With DFT-PBEsol, we obtain for the (100) surface of Ni4As3Bi (Imm2) (7.3 Å film) a vacuum work function of 4.78 eV.

With DFT-PBE, we obtain for Mg3ZnSi4N8 (P1, #1) a density of 3.492 g/cm^3, a mean nearest-neighbour (NN) spacing of 1.835 Å, a lattice parameter a of 5.043 Å, a lattice constant b of 5.303 Å, a lattice parameter c of 6.449 Å and a mean interatomic distance between magnesium and its 4 nearest neighbouring atoms of 2.102 Å.

With DFT-PBE, we obtain for the (0001) face of Fe4CoNi2 (R-3m, #166) (5.7-Å-thick slab) a density of states N(E) averaged over approximately EF ± 0.2 eV of 1.067 states/eV per atom, a near-EF spin polarization of -70.32 % and a largest atomic spin magnetic moment of 3.037 μB.

Calculations on BaSrHfTiO6 (Pmmm, #47) with DFT-PBEsol yield an average volume per atom of 13.1 A^3/atom.

Calculations on the (11-20) surface of GaAlP2 (P3m1) (9.6 Å film) with DFT (LDA) yield an electron affinity χ of 4.15 eV.

Calculations on Pt (Fm-3m) with PW91 (remark: doubtful) yield a density of states N(E) averaged over approximately EF ± 0.4 eV of 1.575 states/eV per atom.

With DFT-r2SCAN, we obtain for a sheet of orthorhombic PdS2 (Pbca) (1 layer) a calculated direct gap Eg,dir of 1.786 eV.

With DFT-PBEsol, we obtain for the (010) face of HfZrO4 (Pmmn, #59) (3.6-Å-thick slab) an electron affinity χ of 2.63 eV.